Within r²SCAN+rVV10, C6H6N4O2 (P-1) is found to have an elastic constant C45 of 5.9 GPa, an elastic constant C46 of 2.2 GPa and an elastic constant C56 of 5.3 GPa.

Within DFT (r2SCAN), tetragonal Sc₄MgRu (P4/mmm, #123) is found to have an elastic constant C11 of 144 GPa, an elastic constant C12 of 34.2 GPa, an elastic constant C13 of 47.2 GPa, an elastic constant C33 of 79.3 GPa, an elastic constant C44 of 49.5 GPa and an elastic constant C66 of 28.2 GPa.